First-principles data

crystal & case & theory & remark & result \\
\hline
slab model of the monoclinic HfO2 (011) surface (P21/c, free-standing, 3 cation layers) & nothing adsorbed on either face & HSE06 on r2SCAN+rVV10 geometries & not checked against measurements & E_surf (mean of both faces) 1.70 J/m^2; excess energy over the monoclinic bulk crystal (space group P21/c) 1319.3 meV per cation; magnitude of the vacuum-level step across the film 0.70 eV \\
free-standing Hf0.5Zr0.5O2 slab (parent phase: tetragonal P42/nmc, orientation: (101), cation layers: 8) & indices based on a 3.6 × 3.6 × 5.2 Å unit cell, layered Hf/Zr ordering, 4 adsorbed H2O per face, 45 Å² surface cell & one-shot HSE06 on r2SCAN+rVV10 orbitals and geometries & the same calculation in r2SCAN+rVV10 missed its lab check & E_surf (mean of both faces, relative to the crystal and free H2O at 0 K) -0.18 J/m^2; integral adsorption energy per H2O, starting from the uncovered film (negative for exothermic uptake) -0.954 eV \\
polar o-phase (Pca21) ZrO2 (001) film with 2 layers of metal ions and vacuum on both sides & polar axis along c, 2 H2O adsorbed on each surface and 1 H⁺ transferred from the positive to the negative surface per 27 Å² cell & r2SCAN on r2SCAN+rVV10 geometries & not checked against measurements & E_surf (mean of both faces, relative to the crystal and free H2O at 0 K) -0.21 J/m^2; relative energy (references: bulk monoclinic P21/c and free H2O, 0 K) -127.5 meV per cation; ΔE_bulk of the parent phase relative to the m-phase (P21/c) 50.0 meV per cation \\
a free-standing (11-20) film of 10 cation layers cut from wurtzite (P63mc) AlN & with 1 NH3 taken up on each face per 27 Å² cell & PBEsol on r2SCAN+rVV10 geometries & not checked against measurements & E_surf (mean of both faces, relative to the crystal and free NH3 at 0 K) 1.28 J/m^2; E_rel (refs. bulk P63mc WZ and free NH3, 0 K) 213.8 meV per cation; integral adsorption energy per NH3, starting from the uncovered film (negative for exothermic uptake) -1.934 eV \\